Computed values

Crystal	Space group	Case	Method	Result
GaAlSb$_2$	P$\bar{4}$m2	Pt$_{\mathrm{Al}}$ defect, chemically ordered alloy	hybrid DFT (HSE06)	shortest Pt–Sb separation, defect charge -2 2.57 angstrom; displacement of Pt from the lattice site in charge state -2 0.07 angstrom
zinc-blende InSb	F$\bar{4}$3m	Pt$_{\mathrm{In}}$ defect	hybrid DFT (HSE06)	shortest Pt–Sb separation, defect charge +1 2.58 angstrom; displacement of Pt from the lattice site in charge state +1 0.14 angstrom; shortest Pt–Sb separation, defect charge 0 2.59 angstrom; displacement of Pt from the lattice site in charge state 0 0.08 angstrom